First-principles data

compound; symmetry; method; result
NiMn₃Cr₂(PO₄)₆; P1; r2SCAN+U; "nearest neighbours (P–O) 1.48 Å; nearest neighbours (Mn–O) 1.83 Å; nearest neighbours (Ni–O) 1.97 Å; nearest neighbours (Cr–O) 1.99 Å"
CsKHgF₆; P3m1; r²SCAN; "nearest neighbours (Hg–F) 2.08 Å; nearest neighbours (K–F) 2.94 Å; nearest neighbours (Cs–F) 2.96 Å"
Na3MnZr2Se6; C2/m; r²SCAN; "nearest neighbours (Mn–Se) 2.73 Å; nearest neighbours (Zr–Se) 2.73 Å; nearest neighbours (Na–Se) 2.96 Å"
SrScGe; P4/nmm; r²SCAN; "nearest neighbours (Sc–Ge) 2.87 Å; nearest neighbours (Sr–Ge) 3.38 Å"
NaHoSe₂; R-3m; r2SCAN+rVV10; "nearest neighbours (Ho–Se) 2.84 Å; nearest neighbours (Na–Se) 2.99 Å"
Fe₂Ni₃Ir₅; C2/m; r²SCAN; "nearest neighbours (Fe–Ir) 2.58 Å; nearest neighbours (Ir–Ir) 2.58 Å; nearest neighbours (Fe–Ni) 2.59 Å; nearest neighbours (Ni–Ir) 2.60 Å"
BaCrN2; Cmce; r²SCAN; "nearest neighbours (Cr–N) 1.78 Å; nearest neighbours (Ba–N) 2.77 Å"
KSeO₂Cl; P2₁/m; r²SCAN; "nearest neighbours (Se–O) 1.64 Å; nearest neighbours (Se–Cl) 2.55 Å; nearest neighbours (K–O) 2.84 Å"
HfZrCoNi; F-43m; r²SCAN; "nearest neighbours (Hf–Co) 2.76 Å; nearest neighbours (Zr–Co) 2.76 Å; nearest neighbours (Zr–Ni) 2.76 Å"
LaPd₃In₂; Pnma; r²SCAN; "nearest neighbours (Pd–In) 2.72 Å; nearest neighbours (La–Pd) 2.94 Å"
NiHf₂S₄; Fd-3m; r²SCAN; "nearest neighbours (Ni–S) 2.21 Å; nearest neighbours (Hf–S) 2.55 Å"
Mo₃PtB₃; Cmcm; r²SCAN; "nearest neighbours (B–B) 1.80 Å; nearest neighbours (Pt–B) 2.20 Å; nearest neighbours (Mo–B) 2.29 Å"
Sc6NiPt5; Cmmm; r²SCAN; "nearest neighbours (Sc–Pt) 2.76 Å; nearest neighbours (Sc–Ni) 2.80 Å"
Ti₄ZnSiN₂; P-6m2; r²SCAN; "nearest neighbours (Ti–N) 2.05 Å; nearest neighbours (Ti–Si) 2.65 Å; nearest neighbours (Ti–Zn) 2.80 Å"
Sr₂GaSnAs; P2₁/m; r2SCAN+rVV10; "nearest neighbours (Ga–As) 2.37 Å; nearest neighbours (Ga–Sn) 2.67 Å; nearest neighbours (Sr–As) 3.00 Å"
Ti₃Zn₂Al₂; Cmmm; r²SCAN; "nearest neighbours (Zn–Zn) 2.44 Å; nearest neighbours (Zn–Al) 2.57 Å; nearest neighbours (Ti–Zn) 2.78 Å; nearest neighbours (Ti–Ti) 2.79 Å"